Calculated properties

crystal; space group; theory; result
Fe₃Ni₂Pd₂; #65; r²SCAN; "Fe 3d PDOS per atom integrated over occupied states 6.5; occupied Fe 3d band centre relative to E_F -3.36 eV; Ni 3d PDOS per atom integrated over occupied states 8.8; occupied Ni 3d band centre relative to E_F -2.36 eV; Pd 4d PDOS per atom integrated over occupied states 9.3; occupied Pd 4d band centre relative to E_F -3.51 eV"
YInGa2S6; C2/c; r²SCAN; "m*_DOS (electrons) 0.31 m_0; N_C (300 K) 4.3e+18 cm^-3; energy separation to the next conduction band 0.49 eV; effective hole mass 1.6 m_0; hole DOS mass m_dh 2.9 m_0; effective density of states for holes at T = 300 K 1.2e+20 cm^-3"
Ba₄BiPBr₂; #10; r2SCAN shifted to the HSE06 gap with spin–orbit coupling; "calculated excess of the optical onset over the energy gap 0.15 eV; lowest photon energy with direct absorption coefficient α_dir ≥ 10 μm⁻¹ 2.01 eV; optical absorption coefficient for vertical transitions at a wavelength of 589 nm 12 per μm; ideal solar cell efficiency η (thickness L = 0.5 μm, direct absorption) 27.3 %"
Yb5Pt2; C2/c; r²SCAN; "modulus of elasticity in shear 22.7 GPa; E 59.2 GPa; Poisson's ratio 0.30; calculated density 11.1 g cm⁻³; bulk modulus 48.7 GPa; universal anisotropy index A^U 0.50"
RbK₂Cu₂F₇; #139; r²SCAN; calculated band-gap energy 0.00 eV
RaLaNiRuO₆; #82; r2SCAN+U; "electric field gradient V_zz at Ni 1.18 ×10²¹ V/m²; asymmetry parameter of the electric field gradient at Ni 0.43; absolute value of the nuclear quadrupole coupling constant of nickel 4.64 MHz; highest-frequency Ni NQR line 2.39 MHz; electric field gradient V_zz at Ru 1.06 ×10²¹ V/m²; asymmetry parameter of the electric field gradient at Ru 0.17"
Ca₄Rh; #221; r²SCAN; "bare conduction-electron plasma energy E_p 3.76 eV; lowest bulk plasmon energy 5.34 eV; LSPR quality factor −ε′/ε″ (λ = 633 nm) 0.51; solar absorptance at zero transmittance 37 %; VLT (10 nm film) 46 %; avg. Im ε_inter for λ from 800 to 2500 nm 25"
EuRhSiN; #129; HSE; calculated band-gap energy 0.00 eV